rVV10 gives ZrMo₂ReS₈ (Pmm2) a mean density of states in a window of roughly ±0.4 eV centred on EF of 0.474 states/eV per atom.